First-principles data

| compound | symmetry | theory | atomic volume [Å^3/atom] |
|---|---|---|---|
| ordered Hf0.5Zr0.5Ta0.25Nb0.75Sn | C2 | r2SCAN+D3(BJ)-ATM | 20.8 |
| Sc3Ga | P6_3/mmc | r2SCAN+SOC | 21.0 |
| RuWO5 | Pmma | r²SCAN | 12.9 |
| IrRuRh3Pt2 | Cm | vdW-DF-cx | 14.1 |
| Sr2Ca2Zn3 | R-3m | GGA-PBEsol | 29.5 |
| Sr4Bi2O | I4mm | GGA-PBEsol | 30.9 |
| ordered NaCdAs0.5P0.5 | P-4m2 | HSE06 | 22.6 |
| Mn4FeAl5 | P4/mmm | MACE-MPA-0 (machine-learned potential) | 13.0 |
| Rh3PtAl4 | P4/mmm | GGA-PBEsol | 13.5 |
| Fr3KBr3Cl | Amm2 | GGA-PBEsol | 44.7 |
| RhCoZnAl | F-43m | r²SCAN | 12.4 |
| Sr5Ca2 | C2/c | GGA-PBEsol | 48.8 |